DFT results

According to PET-OMAD-S (machine-learned potential), orthorhombic TaNb₄Mo [Cmmm, orthorhombic] (uniaxial [100] strain of +1%) has an average volume per atom of 17 Å³/atom. According to MACE-MPA-0 (machine-learned potential), orthorhombic Ru₂RhNiAl₄ [Pmm2, orthorhombic] has a ΔE_f of -0.8 eV atom⁻¹. According to LDA+SOC, trigonal MgTiCu₂Ga₂ [P3̄m1, trigonal] has a D(E) averaged from about 0.2 eV below to about 0.2 eV above E_F of 0.339 states/eV per atom. At the r²SCAN level, Ag3NbO4 [Imm2] (remark: doubtful: it relaxed to a cell whose proportions differ from the given one's by over 8%) shows a ΔE_f of -1.1 eV atom⁻¹.